First-principles data

bare TiN(100) surface, F atom (bonded to Ti, and to Ti of the surface; one of 4 alike) of intact adsorbed TiF4, at a coverage of 0.86/nm² by RPBE ΔSCF on r2SCAN+rVV10 geometries (remark: not checked against measurements) => ΔBE(F 1s) vs. F bonded to Ti in TiF4(g) (adsorbate-free surface work function Φ added) -4.87 eV